TaNi4Ga (space group C2/m), (100) surface, 6.4 Å film; vdW-DF3-opt1; theoretical Eg 0.00 eV
Lu₂BiO₂ (space group I4/mmm), (101) slab, 7.2 Å film; r2SCAN+D3(BJ)-ATM; mean density of states in a window of roughly ±0.2 eV centred on EF 0.199 states/eV per atom
ordered Ba₀.₅Ca₀.₅As (space group P6̄m2), (112̄0) slab, 9.4 Å film; HISS+SOC; theoretical Eg 0.45 eV
Sr₂Ir₄SnSb₃ (space group C222); HISS; mean density of states in a window of roughly ±0.4 eV centred on EF 0.327 states/eV per atom
Ag₅Cu₂ (space group C2/m); PET-OMAD-S (machine-learned potential); bulk elastic modulus 121 GPa
Ti₄MoCo₃ (space group P4/mmm), (110) slab, 6.4 Å film; DFT-r2SCAN; vacuum work function 4.31 eV
MoCoNi₂ (space group Cmcm), (001) slab, 8.3 Å film; TM; mean density of states in a window of roughly ±0.2 eV centred on EF 0.866 states/eV per atom
In₂AlN₃ (space group I4̄m2), (100) slab, 8.4 Å film; DFT-HSE06; ionisation energy 5.75 eV
CrTiSiN (space group R3m), (112̄0) slab, 4.3 Å film; PBEsol+DMFT; largest screened d-shell local moment in the paramagnetic phase 3.711 μB; maximum instantaneous local moment of a d shell 3.905 μB
ordered Hf₀.₂Zr₀.₈Zn (space group P4/mmm); DFT-r2SCAN; mean density of states in a window of roughly ±0.4 eV centred on EF 0.427 states/eV per atom
ordered GaP₀.₂₅Sb₀.₇₅ (space group R3m); DFT-r2SCAN; unit cell dimension a 4.224 Å; unit-cell edge length c 41.38 Å
Tl₂RuCl₂Br₄ (space group C2/m); PBEsol+DMFT; largest screened d-shell local moment in the paramagnetic phase 1.704 μB; maximum instantaneous local moment of a d shell 2.109 μB